[r2SCAN+rVV10] single Ni atom on freestanding 1T-SnS2 monolayer with two S vacancies at nearest sites on opposite faces, as adsorbed, periodic sheet model with 46 atoms: HOMO energy relative to the vacuum level on the atom's side = -6.17 eV, E_LUMO vs. vacuum level on the side with the atom = -4.97 eV
[PBE0-D3(BJ)//ωB97X-D3(BJ)] the gas-phase dissociative electron attachment e⁻ + MoMeCl3 → MoMeCl2 + Cl⁻ (remark: not checked against measurements): thermochemical threshold at 0 K = 0.24 eV
[transition-state theory on HSE06-D3(BJ)//r2SCAN+rVV10] hydroxylated m-ZrO2(-111), bridging OH coverage 4.5 nm⁻², bis(ethylcyclopentadienyl)ruthenium adsorbed on a full inhibitor layer of butanal (bound by butanal + H* → C4H9O*; 3.0 per nm²), less one molecule per cell,, lateral cell area: 1.33 nm² (remark: not checked against measurements; with estimated vibrations): Arrhenius activation energy of molecular desorption at 250 °C = 1.20 eV, 150 °C rate constant for desorption as the intact molecule, as log10(k/s⁻¹) = 4.0, 250 °C rate constant for desorption as the intact molecule, as log10(k/s⁻¹) = 6.7, 350 °C rate constant for desorption as the intact molecule, as log10(k/s⁻¹) = 8.6
[r2SCAN+rVV10] Ru(EtCp)2 adsorbed on TiN(111), with a full layer of NH in the places of the next N, molecular adsorption, coverage 0.68 nm⁻² (remark: an idealized termination): surface deformation energy = 0.02 eV, adsorbate deformation energy = 0.01 eV, interaction energy between the distorted adsorbate and distorted surface = -0.95 eV, nonlocal correlation contribution to the adsorption energy (dispersion) = -0.69 eV
[r2SCAN+rVV10] OH-terminated amorphous InGaZnO4 (6.9 OH nm⁻²), reaction O-H* + Ru(tmm)(CO)3 → O-Ru(CO)3(tmm·H)* (Ru(tmm)(CO)3 = tricarbonyl(trimethylenemethane)ruthenium) at a full inhibitor layer of butanethiol (bound by BuSH + OH* → C4H9S* + H2O; 5.2 per nm²), less one molecule per cell,, lateral cell area: 1.16 nm² (remark: not checked against measurements; a higher saddle may lie on the way; from a constrained structure, not a true saddle; one patch of a glass that a learned potential made; the slab has a lower form): apparent activation energy relative to the separated reactants = 2.51 eV, activation barrier relative to the adsorbed state = 3.00 eV, increase in TS energy caused by the inhibitor, relative to the uninhibited surface, each at its best site = 2.22 eV
[GGA-PBEsol] hydroxylated α-cristobalite SiO2(101) (single silanols, 4.9 OH/nm²), band of the torsion of OH bonded to Si (mixed with the symmetric N-C stretch of CH3 bonded to N; the 2nd highest in wavenumber of 3 such; one mode per cell) at the reacting site after the step O-H* + SiMe2(NMe2)2 → O-SiMe(NMe2)2* + CH4, lateral cell size 1.6 nm² (remark: not checked against measurements; the product may have lower forms; rough, from few k-points): sum of the two in-plane components of the infrared intensity per cell = 130 km/mol
[optB88-vdW//rev-vdW-DF2] surface reaction N2H4(ads) → 2 NH2(ads) on Ir(111) with NH preadsorbed at a coverage of 3.9 nm⁻², simulation cell of 1.03 nm² in the surface plane (remark: the same calculation in rev-vdW-DF2 missed its lab check on clean surfaces' barriers; the layer has a lower arrangement that the search missed; the search may have missed a lower arrangement of the layer): forward activation barrier from the adsorbed reactant = 0.40 eV, activation barrier for the back reaction starting from separately adsorbed products = 1.18 eV, coverage-induced shift of the transition-state energy from its clean-surface value, both relative to the gas phase = 0.64 eV
[optB88-vdW//rev-vdW-DF2] CH3N(CH2)CHO* dissociation into CH3NCHO* and CH2* on Cu(111) (remark: not checked against measurements): reaction energy at infinite separation of the adsorbed species = 0.42 eV
[a collision-limit estimate on CCSD(T)//PBE0-D3(BJ)] gas-phase reaction Ir(iPr-amd)(C2H4)2 → Ir(C2H4)2 + iPr-amd, iPr-amd: N,N'-diisopropylacetamidinato (remark: not checked against measurements): upper-bound log10 k(p→∞) at 200 °C, with k in s⁻¹ = -17.8, upper-bound log10 k(p→∞) at 300 °C, with k in s⁻¹ = -11.0, upper-bound log10 k(p→∞) at 400 °C, with k in s⁻¹ = -6.3
[r2SCAN on r2SCAN+rVV10 geometries] amorphous HfO2 with a surface OH density of 6.7 nm⁻², C atom (bonded to H and 2 C) of intact adsorbed hexafluoroacetylacetone (enol), 0.84 nm⁻² coverage (remark: one small patch, and a learned potential made the glass; at best metastable, as a reacted form is lower; a bond of the surface opens): atoms-in-molecules (AIM) charge on C in the ground state = 0.13 e, net Bader charge of the core-ionized carbon atom, core-hole charge included = -1.19 e, increase in the adsorbate's Bader electron population with the core hole (an overestimate of the charge transfer) = 0.21
[LDA] perovskite-type CaTiO3 in which zirconium replaces 4 of the titanium atoms in 8 formula units, SG P1, 1 SQS cell, unstressed, pc axes a ≤ b ≤ c (remark: not checked against measurements; includes local shifts around the defects): mean Ti polar displacement along the a axis = 0.057 Å, polar displacement parallel to b averaged over titanium sites = 0.039 Å, mean Ti polar displacement ⟨uc⟩ = 0.056 Å
[HSE06] C4RhSc3 in Immm, r2SCAN-relaxed structure, a < b < c (remark: the lattice has imaginary phonons at 295 K in one or more functionals): ballistic conductance per unit area across the (111) plane = 0.476 ×10¹⁵ S/m²
[r²SCAN] wurtzite gallium(III) nitride, Na_Ga defect, most stable configuration of each charge state (remark: not checked against measurements): relaxation volume ΔV_rel of the -2 charge state, Fermi energy at the valence band edge = 8.1 Å³, ΔV_rel (q = -2, EF = EC) = -3.3 Å³, gradient of formation energy against tensile biaxial strain, (001) plane, charge -2, p-type limit (EF at VBM) = -119 meV/%, rate of change of formation energy with axial tensile strain, stress applied along [100] only, charge -2, electron chemical potential at the valence band maximum = -40 meV/%
[r2SCAN-D4/SMD//B3LYP-D4] aqueous cleavage of the Sn-O bond of Sn(CH3)(OH)2-OSn(OH)2CH3 (a cluster model of a tin-oxo resist) by Cl⁻, 3 additional explicit water molecules, 1 M etchant, pathway in which the metal first binds the incoming group (remark: this method missed its lab check; the metal has fewer neighbors than in many solids, so may react far more easily than its film; the metal may hold too few waters; ωB97M-V's barriers on metals are below measured ones; forms with a further bridge, which can be much lower, were left out): Gibbs free energy barrier at 25 °C (largest rise from the reactants or any preceding minimum) = 33.0 kJ/mol, lg(k/s⁻¹) per bond from Eyring theory at 25 °C and c(etchant) = 1 mol/L = 7.0
[r2SCAN + dilute-defect thermodynamics] Al2La in Fd-3m, Al-rich by 0.2 at.% (remark: this method missed its lab check on diffusion in compounds): Q_eff (E_f + Em) for diffusion via Al vacancies at 300 °C = 2.88 eV, Q_eff (E_f + Em) for diffusion via La vacancies at 300 °C = 0.87 eV, Q_eff (300 °C, Al antisite-vacancy pair, formation + migration) = 1.71 eV, Q_eff (300 °C, La antisite-vacancy pair, formation + migration) = 6.70 eV, total effective activation energy for diffusion by vacancy pairs (divacancies) at 300 °C, formation plus migration = 2.81 eV, Arrhenius activation energy of diffusion by Al interstitials at 300 °C, including defect formation and migration = 2.43 eV
[GGA-PBEsol] Al-substituted rutile TiO2 (8-f.u. supercell, 2 Al_Ti, 1 oxygen vacancy), lowest arrangement found, (110) film strained 50% of the way to the lattice of MoO2, space group Cm, the ideal rutile cell's axes a ≤ b, single domain at 0 K and fixed strain (remark: the same calculation in r2SCAN+rVV10 missed its lab check; the cell is polar, so this may be a frozen ferroelectric's response; undoped rutile TiO2 comes out much too soft): smallest principal value of the zero-frequency dielectric tensor = 33.2, principal static dielectric constant ε2 (ε1 ≤ ε2 ≤ ε3) = 47.7, ε_static (largest eigenvalue) = 113
[harmonic transition-state theory on RPBE//rev-vdW-DF2] step in which adsorbed CH3 and adsorbed O react to give adsorbed CH2 and adsorbed OH on Ru(10-11): log10 of the site-normalized forward rate constant in s⁻¹ at unit coverages, 200 °C = -1.1, log10 of the site-normalized forward rate constant in s⁻¹ at unit coverages, 300 °C = 1.4, log10 of the site-normalized forward rate constant in s⁻¹ at unit coverages, 400 °C = 3.1, 300 °C reverse rate constant per site at unit coverages, log10(k/s⁻¹) = 4.4
[r2SCAN+rVV10] Pca2₁ HfO2 with Al on 6.25% and Ta on 6.25% of the cation sites, (001) film, equibiaxial strain -2%, one SQS realization, cell contents Hf28Al2Ta2O64: volumetric mass density = 10.499 g/cm^3, effective polar-mode frequency = 330 cm^-1
[PBE0-D3(BJ) on r2SCAN+rVV10 geometries] Si40O70 model of amorphous SiOₓ with x = 1.75, reaction Si-O + HF → Si-F + H-O of one molecule with one Si-O bond, single bond of length 1.65 Å chosen for a low saddle-point energy, nearest neighbours 3 O and 1 Si for the attacked Si and 2 Si for the leaving O, angle at the latter 135° (remark: barely checked against measurements; the glass is a bond-switching model; probably about 0.2 eV too low, to judge by coupled cluster on molecules): relative TS energy ΔETS (w.r.t. the gas-phase reactant and guest-free glass) = 0.31 eV, ΔE‡ relative to the molecule's lowest minimum beside the bond = 0.69 eV
[LDA] Ca-doped anatase TiO2 with 2 Ca substituting for Ti and 2 oxygen vacancies per 8 formula units, lowest-energy arrangement identified, zero stress, space group P-1, ideal anatase cell setting with a ≤ b (remark: the same calculation in PBEsol on the r2SCAN+rVV10 structure missed its lab check; the anatase cell is probably only metastable; the anatase cell is partly reconstructed): ion-clamped dielectric constant in the a direction = 4.49, clamped-ion permittivity along the b axis = 4.26, high-frequency dielectric constant along c = 4.65
[HSE06] an O vacancy holding one H in amorphous In-Ga-Zn oxide (In:Ga:Zn = 2:1:3), mean over sites, Fermi level at the conduction band minimum, against ½O2 and ½H2 (remark: a learned potential made the glass; not checked against measurements; some of its traps are shallow in r2SCAN, and may ionise in a larger cell): formation energy in charge state -1 = 4.49 eV
[r2SCAN+rVV10] Zr in place of Hf at the head-to-tail 90° domain wall on (011) in polar orthorhombic (Pca21) HfO2, a twin that exchanges b and c, by the operation (a,c,b), charge 0, defect at (0.5, 0.5, 0) of the non-polar parent's cell, one defect per 74 Å² of wall (remark: not checked against measurements): defect binding energy at the domain wall, where positive values favour binding = 0.055 eV, absolute domain-to-domain energy difference of the defect = 0.001 eV
[r2SCAN+rVV10] Pbcn SnO2 (001) slab model (α-PbO2 prototype, 7 cation layers, no substrate), indexing cell: 4.7 × 5.7 × 5.2 Å, adsorbates: none (remark: not checked against measurements): avg. bond length of surface O (CN = 2) = 1.98 Å, average q_Bader of surface O bound to 2 cations = -1.19 e, avg. bond length of surface O (CN = 3) = 2.13 Å, average q_Bader of surface O bound to 3 cations = -1.26 e
[LC-ωPBE-D3(BJ)/SMD//B3LYP-D4] aqueous oxidation of the Si-H bond of Si(OSiH3)(SiH3)(OH)-H (a cluster model of silicon with oxygen) by H2O2, stepwise oxidative pathway, 1 M etchant, 3 added explicit waters (remark: this method missed its lab check): ΔGRC relative to isolated reactants (T = 25 °C) = 26.9 kJ/mol, Gibbs free energy change for forming the intermediate adduct from the separated reactants at 25 °C = 65.2 kJ/mol, G(TS2) − G(separated reactants) for H–O bond making, Si–H and O–O bond breaking and H transfer at 25 °C = 136.7 kJ/mol, ΔG of the product complex vs. separated reactants (25 °C) = -434.6 kJ/mol
[PBE0-D3(BJ)//ωB97X-D3(BJ)] gaseous Ni(EtCp)2, name: bis(ethylcyclopentadienyl)nickel (remark: the singlet is spin-contaminated, so the true gap is probably about twice this): singlet–triplet electronic energy gap (ES − ET) = 0.40 eV
[B3LYP-D4/C-PCM] second transition state in the aqueous oxidation of the Si-C bond of SiF3-CH3 (a cluster model of a low-k organosilicate) by H2SO5, 3 further explicit waters, etchant at 1 mol/L, its parts already together, multistep oxidation; at this point: C-O forms, Si-C breaks, O-O breaks and H transfer: length of the Si–C bond to the leaving group = 2.021 Å, modulus of the imaginary frequency ωi = 520 cm^-1
[PBEsol on r2SCAN geometries] sodium interstitial in amorphous InGaZnO4, q = +1, mean over supercells (remark: not checked against measurements; a learned potential made the glass): Em for migration 10 Å away from the lowest-energy site = 1.89 eV
[r2SCAN ΔSCF] amorphous Al2O3 film with W(110) top and bottom electrodes and 6.2 × 10¹⁴ cm⁻² of extra oxygen, O atom (bonded to 2 Al at 1.84 to 1.85 Å and 1 W at 2.17 Å; 3.1 Å from the defect's centre; 2.2 Å into the amorphous Al2O3 from the electrode's outer plane) at Al on W's site (in the electrode's outer plane) in a stack (remark: atoms' shifts narrowly missed their lab check; one small model of the interface; the stack has a lower, rebuilt form; includes a wider rearrangement of the stack; the oxide's binding energies are probably too high): O 1s binding energy relative to the Fermi level, calibrated to one measured line = 530.54 eV
[HSE06] HfZrO4 in P21, interstitial P, an ordered alloy (remark: a lower state may be missing; this method missed its lab check): highest stable charge state = 5 e
[RPBE//rev-vdW-DF2] bond scission of adsorbed CH2C that gives CHC* and H* on tungsten (110): forward activation barrier from the adsorbed reactant = 0.21 eV
[ωB97M-V/SMD//B3LYP-D4] aqueous cleavage of the Si-H bond of Si(SiH3)(CH3)(OH)-H (a cluster model of silicon with carbon) by water, 3 additional explicit water molecules, pure water, associative pathway, not the lowest one found (remark: this method missed its lab check): Gibbs free energy barrier at 25 °C (largest rise from the reactants or any preceding minimum) = 122.6 kJ/mol
[RPBE//rev-vdW-DF2] decomposition of adsorbed MoO(NH)Cl3 to adsorbed MoOCl3 and NH over the Mo/N-terminated (001) surface of β-Mo2N: forward activation barrier from the adsorbed reactant = 1.04 eV